beta-Na2PO3F; r²SCAN shifted to the HSE06 gap; long-wavelength index of refraction 1.48; electronic dielectric constant 2.19; RI at 589 nm 1.49; Δn (long-wavelength limit) 0.023; birefringence at 589 nm 0.024; Abbe's number 81
KYO2 (R-3m); r²SCAN shifted to the HSE06 gap; long-wavelength index of refraction 1.80; electronic dielectric constant 3.23; RI at 589 nm 1.82; Δn (long-wavelength limit) 0.066; birefringence at 589 nm 0.071; Abbe's number 43
Ca5Sn2As6 (Pbam); r²SCAN+rVV10 shifted to the HSE06 gap; long-wavelength index of refraction 3.33; electronic dielectric constant 11.1; RI at 589 nm 3.91; Δn (long-wavelength limit) 0.266; birefringence at 589 nm 0.080; direct absorption onset at α = 1 μm⁻¹ 1.01 eV
Na3Tm2SbTe6 (C2/m); r²SCAN+rVV10 shifted to the HSE06 gap; long-wavelength index of refraction 2.95; electronic dielectric constant 8.70; RI at 589 nm 3.54; Δn (long-wavelength limit) 0.267; birefringence at 589 nm 0.559; direct absorption onset at α = 1 μm⁻¹ 2.43 eV
KNa2LiBr4 (Cmcm); r²SCAN+rVV10 shifted to the HSE06 gap; long-wavelength index of refraction 1.67; electronic dielectric constant 2.80; RI at 589 nm 1.70; Δn (long-wavelength limit) 0.002; birefringence at 589 nm 0.001; Abbe's number 38
KTlUCl6 (P-31c); r²SCAN+U shifted to the HSE06 gap; long-wavelength index of refraction 1.69; electronic dielectric constant 2.86; RI at 589 nm 1.72; Δn (long-wavelength limit) 0.023; birefringence at 589 nm 0.026; Abbe's number 30
CuRuTaO6 (P4_2nm); r²SCAN shifted to the HSE06 gap; long-wavelength index of refraction 3.49; electronic dielectric constant 12.2; RI at 589 nm 1.84; Δn (long-wavelength limit) 0.239; birefringence at 589 nm 0.729; direct absorption onset at α = 1 μm⁻¹ 1.63 eV
Ho3TaO7 (C2221); r²SCAN shifted to the HSE06 gap; long-wavelength index of refraction 1.99; electronic dielectric constant 3.95; RI at 589 nm 2.02; Δn (long-wavelength limit) 0.055; birefringence at 589 nm 0.061; Abbe's number 42
C18H14F2N2Si (P-1); r²SCAN+rVV10 shifted to the HSE06 gap; long-wavelength index of refraction 1.87; electronic dielectric constant 3.49; RI at 589 nm 2.00; Δn (long-wavelength limit) 0.506; birefringence at 589 nm 0.726; direct absorption onset at α = 1 μm⁻¹ 3.01 eV
CsSmS2 (P6_3/mmc); r²SCAN+rVV10 shifted to the HSE06 gap; long-wavelength index of refraction 2.18; electronic dielectric constant 4.76; RI at 589 nm 2.28; Δn (long-wavelength limit) 0.064; birefringence at 589 nm 0.080; Abbe's number 15
CoTi2O5 (C2/c); r²SCAN+U shifted to the HSE06 gap; long-wavelength index of refraction 2.30; electronic dielectric constant 5.27; RI at 589 nm 2.40; Δn (long-wavelength limit) 0.073; birefringence at 589 nm 0.083; Abbe's number 16
LiUO2(PO4)·4H2O (P4/n); r²SCAN+rVV10 shifted to the HSE06 gap; long-wavelength index of refraction 1.60; electronic dielectric constant 2.56; RI at 589 nm 1.62; Δn (long-wavelength limit) 0.090; birefringence at 589 nm 0.088; Abbe's number 50